Calculated properties

DD-r²SCANH predicts that BiSeCl (P63mc) has a calculated band gap of 2.15 eV.
rVV10 predicts that a freestanding sheet of InSb2Se has a DOS near E_F (about ±0.2 eV) of 0.629 states/eV per atom.
LDA predicts that FeIr4ZnGa2 (P4/mmm) has a net magnetic moment μ of 0.51 μ_B/atom.
Experiment gives SrO (Fm-3m) an electron mass of 0.77 m_e (polaron, Hall mobility). AM05 gives B1 SrO an average electron effective mass of 0.51 m₀.